First-principles data

When gaseous InH(NMe2)2 (name: bis(dimethylamido)hydridoindium) is calculated with CCSD(T)//ωB97X-D3(BJ) (remark: not checked against measurements), the vertical IE is 7.51 eV, the adiabatic ionization energy is 7.21 eV, the adiabatic electron affinity E_ea is 0.58 eV and the VDE (anion) is 1.54 eV.
When gaseous Y(OH)(OEt)2 (name: diethoxo(hydroxo)yttrium) is calculated with PBE0-D3(BJ)//ωB97X-D3(BJ) (remark: not checked against measurements), the vertical IE is 8.81 eV, the adiabatic ionization energy is 8.40 eV, the vertical electron affinity EA_v is 0.29 eV, the adiabatic electron affinity E_ea is 0.49 eV and the VDE (anion) is 0.68 eV.